Simulation summary

crystal; space group; system; theory; remark; result
PtInGa(110) surface; F-43m; film thickness 11.1 Å; WC; doubtful; near-Fermi-level density of states (DOS, window half-width ≈ 0.2 eV) 0.484 states/eV per atom
IrCoAl2; -; (110) film, about 8 Å thick; DFT-PBEsol; -; near-Fermi-level density of states (DOS, window half-width ≈ 0.2 eV) 0.621 states/eV per atom
ScSn3(0001) surface; P63/mmc; film thickness 8.4 Å; DFT-PBEsol; doubtful; near-Fermi-level density of states (DOS, window half-width ≈ 0.2 eV) 0.716 states/eV per atom
LiMgPdHg; F-43m; -; DFT-PBE; -; "near-Fermi-level density of states (DOS, window half-width ≈ 0.2 eV) 0.358 states/eV per atom; mean carrier speed at the Fermi energy 9.386 10⁵ m/s; Hill shear modulus 17.63 GPa; polycrystalline Young's modulus (Hill) 48.90 GPa; elastic stiffness c11 76.27 GPa; elastic stiffness c12 69.62 GPa"
YAlGe; Cmcm; (100) surface, 4.1 Å film; DFT (LDA); -; near-Fermi-level density of states (DOS, window half-width ≈ 0.2 eV) 0.433 states/eV per atom
HfSnSe4(001) surface; I41/a; film thickness 10.3 Å; DFT-PBE; -; near-Fermi-level density of states (DOS, window half-width ≈ 0.2 eV) 0.447 states/eV per atom
MoRu(11-20) surface; P-6m2; film thickness 4.1 Å; DFT-PBEsol; -; near-Fermi-level density of states (DOS, window half-width ≈ 0.2 eV) 1.319 states/eV per atom
Pb3Sn; P63/mmc; -; DFT-PBE; -; near-Fermi-level density of states (DOS, window half-width ≈ 0.2 eV) 0.500 states/eV per atom
CsMn2P2(101) surface; I4/mmm; film thickness 10.9 Å; revPBE; -; "near-Fermi-level density of states (DOS, window half-width ≈ 0.2 eV) 0.536 states/eV per atom; spin polarization around the Fermi energy -43.31 %; maximum spin magnetic moment on a single atom 3.127 μ_B"
W; -; film with its surfaces parallel to the (110) planes, film thickness ~11 Å; DFT-PBE; -; near-Fermi-level density of states (DOS, window half-width ≈ 0.2 eV) 0.687 states/eV per atom
CaPd2As2; -; film with its surfaces parallel to the (100) planes, thickness ≈ 9 Å, indices referred to the ordered cell, P substituted for the outermost As; DFT (LDA); doubtful; near-Fermi-level density of states (DOS, window half-width ≈ 0.2 eV) 0.479 states/eV per atom
L12 LaSn3(111) surface; -; film thickness 8.2 Å; DFT-PBEsol; doubtful; near-Fermi-level density of states (DOS, window half-width ≈ 0.2 eV) 0.453 states/eV per atom
PdNi3(100) surface; Pmmn; film thickness 4.1 Å; DFT (LDA); -; "near-Fermi-level density of states (DOS, window half-width ≈ 0.2 eV) 1.935 states/eV per atom; spin polarization around the Fermi energy -79.84 %; maximum spin magnetic moment on a single atom 0.728 μ_B"
VTaC2(10-10) surface; R-3m; film thickness 4.4 Å; DFT (LDA); -; near-Fermi-level density of states (DOS, window half-width ≈ 0.2 eV) 0.614 states/eV per atom
Ag3Cd(0001) surface; P63/mmc; film thickness 9.6 Å; RPBE; doubtful; near-Fermi-level density of states (DOS, window half-width ≈ 0.2 eV) 0.311 states/eV per atom
ThBiSe(001) surface; P4/nmm; film thickness 8.7 Å; DFT-PBEsol; -; near-Fermi-level density of states (DOS, window half-width ≈ 0.2 eV) 0.536 states/eV per atom
C54 TiGe2(001) surface; Fddd; film thickness 11.0 Å; DFT (r2SCAN); -; near-Fermi-level density of states (DOS, window half-width ≈ 0.2 eV) 0.685 states/eV per atom
PdAl2; Fm-3m; (311) surface, 8.9 Å film; r2SCAN+rVV10; -; near-Fermi-level density of states (DOS, window half-width ≈ 0.2 eV) 0.454 states/eV per atom
TiGeSi(001) surface; P2/c; film thickness 4.3 Å; DFT-PBEsol; -; near-Fermi-level density of states (DOS, window half-width ≈ 0.2 eV) 0.810 states/eV per atom
CoFe(110) surface; Pm-3m; film thickness 11.7 Å; DFT (LDA); -; "near-Fermi-level density of states (DOS, window half-width ≈ 0.2 eV) 0.845 states/eV per atom; spin polarization around the Fermi energy -56.49 %; maximum spin magnetic moment on a single atom 2.695 μ_B"
FeS; P4/nmm; sheet, 2 layers; PBE+D3(BJ); doubtful; near-Fermi-level density of states (DOS, window half-width ≈ 0.2 eV) 0.527 states/eV per atom
α-MoSi2(110) surface; I4/mmm; film thickness 6.8 Å; DFT-PBE; -; near-Fermi-level density of states (DOS, window half-width ≈ 0.2 eV) 0.554 states/eV per atom
L12 Ni3Pt; Pm-3m; (111) surface, 4.2 Å film; DFT-PBE; -; "near-Fermi-level density of states (DOS, window half-width ≈ 0.2 eV) 1.819 states/eV per atom; spin polarization around the Fermi energy -78.19 %; maximum spin magnetic moment on a single atom 0.763 μ_B"
PdZnAl4; I422; (100) surface, 9.3 Å film; DFT-PBE; doubtful; near-Fermi-level density of states (DOS, window half-width ≈ 0.2 eV) 0.345 states/eV per atom
ScS; -; film with its surfaces parallel to the (110) planes, film thickness ~11 Å; DFT-PBEsol; -; near-Fermi-level density of states (DOS, window half-width ≈ 0.2 eV) 0.467 states/eV per atom
CuAuSn; -; film with its surfaces parallel to the (001) planes, thickness ≈ 13 Å, indexed as {001} in the underlying tetragonal cell, Pb substituted for the outermost Sn; DFT-PBEsol; doubtful; near-Fermi-level density of states (DOS, window half-width ≈ 0.2 eV) 0.420 states/eV per atom
W2GeSi3(010) surface; Amm2; film thickness 6.9 Å; DFT (r2SCAN); -; near-Fermi-level density of states (DOS, window half-width ≈ 0.2 eV) 0.574 states/eV per atom
TiS2; P-3m1; sheet, 3 layers; LDA (VWN); doubtful; near-Fermi-level density of states (DOS, window half-width ≈ 0.2 eV) 0.176 states/eV per atom
oP10-FeB4(001) surface; -; film thickness 7.5 Å; DFT (r2SCAN); doubtful; near-Fermi-level density of states (DOS, window half-width ≈ 0.2 eV) 0.423 states/eV per atom
Cd3SSe2; P-3m1; -; DFT-PBEsol; doubtful; near-Fermi-level density of states (DOS, window half-width ≈ 0.2 eV) 0.157 states/eV per atom
VS2; P-3m1; atomically thin sheet, 3L; PBE+D3(BJ); -; near-Fermi-level density of states (DOS, window half-width ≈ 0.2 eV) 0.682 states/eV per atom
TiW2; C2/m; (100) surface, 11.8 Å film; DFT (r2SCAN); -; near-Fermi-level density of states (DOS, window half-width ≈ 0.2 eV) 1.001 states/eV per atom